DFT results

When Cl_F in rhombohedral LiOsF6 (R-3, no. 148) (16.7% Cl-doped) is calculated with DFT (r2SCAN), the total spin magnetic moment of the cell is 3 μB and the maximum local spin moment is 1.625 μB.
We ran optB88-vdW on Zn_Ni in tetragonal Sr2NiWO6 (strontium nickel tungstate) (I4/m, no. 87) (1 out of 4) and found that its total spin magnetic moment of the cell is 6 μB and its maximum local spin moment is 1.591 μB.
When Sr_In in beta-indium monoselenide (1 out of 16) is calculated with r2SCAN+D3(BJ), the total spin magnetic moment of the cell is 0.995 μB and the maximum local spin moment is 0.187 μB.
We ran MS1 on Al_Si (site 4 of 5) in monoclinic Ti3Si5C8 (Pm, no. 6) (1 out of 10) and found that its total spin magnetic moment of the cell is 1 μB and its maximum local spin moment is 0.184 μB.
When Co substituting for Cu (site 6 of 6) in Cu11Sb3 (Pm) (1 in 22) is calculated with SCAN+rVV10 (remark: doubtful), the total spin magnetic moment of the cell is 1.9 μB.
We ran DFT-PBEsol on Cl_O (site 1 of 2) in rhombohedral MgMn2SnO6 (R3, no. 146) (1 out of 24) and found that its total spin magnetic moment of the cell is 33 μB and its maximum local spin moment is 3.801 μB.
We ran hybrid DFT (HSE06) on neutral Ni_Ga (12-fold site) in tetragonal UNiGa5 (P4/mmm, no. 123) (supercell of 28 atoms) (remark: not the ground state; doubtful) and found that its total spin magnetic moment of the cell is 9.977 μB.
When neutral v_Ca in tetragonal CsRbCa2Bi2 (P4mm, no. 99) (supercell of 24 atoms) is calculated with DFT (LDA) (remark: doubtful: the moment doesn't fit the electron count, so bands are partly filled on this k-mesh), the total spin magnetic moment of the cell is 1.514 μB and the maximum local spin moment is 0.358 μB.
When neutral v_Ba (site 2 of 2) in monoclinic Ba3SSe2 (C2/c, no. 15) (supercell of 36 atoms) is calculated with DFT (LDA) (remark: doubtful: the moment doesn't fit the electron count, so bands are partly filled on this k-mesh), the total spin magnetic moment of the cell is 1.272 μB and the maximum local spin moment is 0.258 μB.
When Ca substituting for Mo in wolframite-type NiMoO4 (P2/c) (25% Ca) is calculated with DFT-PBEsol (remark: not the ground state), the total spin magnetic moment of the cell is 4.002 μB and the maximum local spin moment is 0.794 μB.
We ran DFT-PBEsol on Si_As in triclinic Sr2SbSnAs (P-1, no. 2) (1 out of 6) (remark: doubtful: the moment doesn't fit the electron count, so bands are partly filled on this k-mesh) and found that its total spin magnetic moment of the cell is 0.670 μB and its maximum local spin moment is 0.121 μB.
When Hf_Lu in Lu3Al5O12 garnet (1 out of 12) is calculated with EV93, the total spin magnetic moment of the cell is 0.995 μB and the maximum local spin moment is 0.564 μB.
When Cu_Pd (site 2 of 2) in orthorhombic Ba2CaPd3O6 (Fmmm, no. 69) (1 out of 6) is calculated with DFT (r2SCAN), the total spin magnetic moment of the cell is 1 μB and the maximum local spin moment is 0.590 μB.
When Sn substituting for Al (site 2 of 2) in In3AlN4 (P3m1) (25% Sn) is calculated with hybrid DFT (HSE06) (remark: doubtful), the total spin magnetic moment of the cell is 0.160 μB and the maximum local spin moment is 0.047 μB.
We ran DFT (LDA) on Mo_Ge in tetragonal Zr3GeO8 (I-42m, no. 121) (1 out of 4) (remark: doubtful: the run may have ended in a false, metastable or unconverged electronic or spin state) and found that its total spin magnetic moment of the cell is 0.000 μB and its maximum local spin moment is 0.000 μB.
When Ni_In in a sheet of InSbGeTe4 (1 out of 4) is calculated with DFT (r2SCAN) (remark: doubtful), the total spin magnetic moment of the cell is 1 μB.